Formula & Space group & System & Theory & m*$_{DOS}$ (holes, G0W0) [mₑ] \\
\hline
tetragonal BaO2 & I4/mmm & start: r²SCAN, carriers: holes & G₀W₀@r²SCAN, with spin-orbit coupling where it matters, at 300 K & 3.99 \\
Zn$_{2}$Si$_{2}$SbAs$_{3}$ & C2 & start: r²SCAN, carriers: holes & G₀W₀@r²SCAN, with spin-orbit coupling where it matters, at 300 K & 0.33 \\